| compound | space group | system | theory | remark | result |
|---|---|---|---|---|---|
| Ga₂Al₄P₅Se | Cm | dopants close together | PBEsol | - | interaction energy of the pair (negative for attraction) 0.149 eV |
| iridium nickel silicide (Ir₃NiSi₂) | Pmc2₁ | Si-site Ge (Ge_Si) (next to 9 Ir and 1 Ni), site fraction 1/8 | vdW-DF-cx | - | density of states within about 0.4 eV of the Fermi level 0.598 states/eV per atom |
| WIrCo₂ intermetallic | Cmcm | - | r2SCAN | - | density of states within about 0.2 eV of the Fermi level 0.434 states/eV per atom; spin polarisation near the Fermi level 12.84 %; largest spin moment on one atom 1.064 μB |
| scandium silver fluoride (ScAgF₄) | P2₁/c | (010) surface plane, 7.8 Å slab | PBEsol | - | surface energy 0.50 J/m2 |
| BaPtZn₃ intermetallic | I4mm | (100) surface plane, 8.8 Å slab | PBEsol | doubtful: the cells may differ in a second way, such as a distortion that only some of them made, so their differences needn't come from the stated change | work function 2.60 eV |
| Cd₃ZnS₃Te | P3m1 | (112̄0) surface plane, 4.1 Å slab | r2SCAN | - | theoretical band gap 2.89 eV |
| IrSn2 | Fm-3m | W substituting for Sn, 1 in 16 | PBEsol | doubtful | substitution energy 0.69 eV |
| AuSb₂S₂ | P2₁/m | sheet, 2-layer | MS-B86bl | doubtful | work function 5.05 eV |
| Y2Sc4InN7 | Imm2 | neutral N vacancy (site 2 of 7), 28-atom cell, from the pure elements | mBEEF | doubtful: it includes the strain energy of another functional's geometry | formation energy 2.71 eV |
| strontium vanadium cobalt phosphide (SrVCoP₂) | I4̄m2 | (100) surface plane, 3.8 Å slab | r2SCAN | - | density of states within about 0.2 eV of the Fermi level 0.319 states/eV per atom; spin polarisation near the Fermi level -39.57 %; largest spin moment on one atom 2.020 μB |
| PdMoP2 | P63/mmc | neutral Pd-on-Mo antisite, 32-atom cell | r2SCAN | - | mean outward shift of the defect site's first shell of neighbours -0.006 Å; largest shift of a host atom 0.166 Å |
| Ca₂Pd₂Cu intermetallic | Fdd2 | (100) surface plane, 7.2 Å slab | r2SCAN | - | mean distance to the nearest neighbour 2.659 Å; distance between the film's outermost nuclei 6.391 Å; shortest distance between two atoms 2.449 Å |
| CaY2HfP4 | P2/m | - | r2SCAN | - | lattice constant a 6.794 Å; lattice constant b 3.939 Å; lattice constant c 6.878 Å |
| chromium manganese iridium silicide (CrMnIrSi) | F4̄3m | - | SevenNet-0 (machine-learned potential) | - | longitudinal speed of sound in a polycrystal 5.459 km/s; transverse speed of sound in a polycrystal 2.226 km/s; elastic Debye temperature 320.8 K |
| dipalladium silicide | Fm3̄m | (110) surface plane, 12.0 Å slab | HISS | - | density of states within about 0.2 eV of the Fermi level 0.235 states/eV per atom |
| Pb₄SnSe₂Te₃ | Imm2 | (010) surface plane, 9.5 Å slab | r2SCAN | - | ionization potential 4.57 eV |
| Sr2Ag2Ge | - | (010) film, about 12 Å thick (on the ordered crystal's own axes), with Au for the outermost Ag | PBEsol | - | density of states within about 0.2 eV of the Fermi level 0.431 states/eV per atom |
| Ag3Au5Sn8 | C2/m | - | r2SCAN | - | formation energy -0.06 eV/atom |
| Y4AlCl5 | C2/m | (010) surface, 3.7 Å film | r2SCAN | - | surface energy 0.57 J/m2 |
| La2HfRh4Ge3 | P-4m2 | neutral Ge vacancy (4-fold site), 30-atom cell, from the pure elements | HSE06 | doubtful: it includes the strain energy of another functional's geometry | formation energy 3.01 eV |
| gallium aluminum phosphide (Ga₄Al₃P₇) | Imm2 | neutral P-on-Al antisite defect (P_Al) (site 1 of 2), cell size N_atoms = 28 | LC-ωPBE | doubtful | theoretical widest gap near the Fermi level 3.566 eV |
| Na₂TeF₆ | P312 | - | WC | - | volume 15.7 Å³/atom |
| Ta3W2Ru | P4/mmm | (101) surface, 12.1 Å film | r2SCAN+SOC | - | density of states within about 0.2 eV of the Fermi level 0.622 states/eV per atom |
| Fe₂Pd₃Ni intermetallic | C2/m | (100) surface plane, 7.9 Å slab | r2SCAN | - | magnetic moment 1.43 μB/atom |
| tin(IV) sulfide | R3̄m | Sn-site W (W_Sn) (site 1 of 2), site fraction 1/12 | rev-vdW-DF2 | doubtful | substitution energy -0.35 eV |
| barium scandium arsenide (BaSc₂As₂) | I4/mmm | (101) surface plane, 8.3 Å slab | PBEsol | - | surface energy 0.92 J/m2 |
| MgYAl intermetallic | P31m | Al-site Ga (Ga_Al) (next to 3 Mg and 6 Y), site fraction 1/9 | SCAN+rVV10 | doubtful: it includes the strain energy of another functional's geometry | substitution energy -0.64 eV |
| lithium calcium hafnium fluoride (Li₂CaHfF₈) | I4̄ | Li-site Zn (Zn_Li) (site 2 of 2), site fraction 1/4 | r2SCAN | - | substitution energy 5.14 eV |
| palladium silver antimonide (Pd₂AgSb) | Fm3̄m | - | r2SCAN+SOC | - | formation energy -0.29 eV/atom |
| ordered Cd₀.₈Zn₀.₂Se | R3m | (112̄0) surface plane, 6.3 Å slab | PBEsol | - | ionization potential 5.64 eV |
| ordered Sr₀.₇₅Ca₀.₂₅Zn | P4/mmm | Ca-site Hf (Hf_Ca), site fraction 1/4 | r2SCAN | - | lattice constant a 3.787 Å; lattice constant c 15.27 Å; mean distance from the doped site to its 8 nearest neighbours 2.834 Å; change in volume per atom -2.389 % |
| MnFeBr4 | R-3m | - | rVV10 | - | density of states within about 0.4 eV of the Fermi level 0.451 states/eV per atom; spin polarisation near the Fermi level -90.16 %; largest spin moment on one atom 4.512 μB |